CsFeUN3 (P21/m) by r²SCAN → atomic volume 19.4 Å³ per atom
hexagonal ZrPdIn (#194) by r²SCAN → dNN(Pd–In) 2.74 Å, shortest Zr–Zr distance 2.91 Å
rhombohedral K3AgMgCl6 (#166) by r2SCAN+rVV10 → K 3p electron count per atom (filled states) 6.0, DOS-weighted average of E − E_VBM over occupied K 3p states -12.51 eV, Ag 4d electron count per atom (filled states) 9.9, DOS-weighted average of E − E_VBM over occupied Ag 4d states -1.42 eV, Cl 3p electron count per atom (filled states) 5.7, DOS-weighted average of E − E_VBM over occupied Cl 3p states -2.20 eV
tetragonal Na3AgCl4 (#139) by r²SCAN → mn* parallel to the (001) plane 0.40 m_e, me*[001] 0.51 m_e